First-principles data

| formula | space group | system | functional | remark | result |
|---|---|---|---|---|---|
| gaseous AlH2(SiMe3) | - | name: dihydrido(trimethylsilyl)aluminium | PBE0-D3(BJ)//ωB97X-D3(BJ) | not checked against measurements | vertical ionisation energy (VIE) 8.60 eV; adiabatic ionization energy (AIE) 7.76 eV; EA (vertical) 0.50 eV; adiabatic electron affinity 0.73 eV; first VDE of the corresponding monoanion 1.27 eV |
| amorphous SiO2 surface bearing 4.1 OH per square nanometre | - | etch step (*O)3Si(OH) + HF(g) + HF(g) → (*O)2SiF(OH) + *OH + HF(g) (HF breaking the Si-O back bond, with a second HF as the proton's relay), Si site with initial Si–O bond lengths of 1.60, 1.63, 1.64 and 1.64 Å, cell area 1.45 nm² | r2SCAN+rVV10 | one patch of a glass that a learned potential made; one site of one small amorphous model; the surface is metastable, as it has a lower form | minimum possible magnitude of the TS imaginary frequency 259 cm-1 |
| amorphous Si3N4, surface groups: 4.3 NH2/nm² + 4.3 NH/nm² | - | MoCl5 adsorbed on a full inhibitor layer of acetic acid (bound by AcOH + NH2* → C2H3O2* + NH3; 4.3 per nm²), less one molecule per cell,, at a gas pressure of 10 Pa, in a 1.16 nm² simulation cell | transition-state theory on HSE06-D3(BJ)//r2SCAN+rVV10 | not checked against measurements; one patch of a glass that a learned potential made; the slab has a lower form; with estimated vibrations | log10 θ_eq of the intact molecule at 400 °C, neglecting reactions -5.5 |
| Ru | P63/mmc | step along [1-210] (that of faces tilted towards (10-10)) on the (10-11) surface, unreconstructed, terrace ending in a close pair of planes, one layer high, from the vicinal (20-21) surface with terraces 8.5 Å wide, second lowest-energy edge termination in PBEsol, whose least coordinated atom is Ru with 6 neighbours, for the Ru atom with 9 neighbours within 3.15 Å | DFT-PBEsol | - | outward displacement from the bulk position normal to the vicinal surface -0.07 Å; mean signed deviation of bond lengths from their bulk values -1.5 %; centre of gravity of the occupied d states referenced to the Fermi energy -2.88 eV |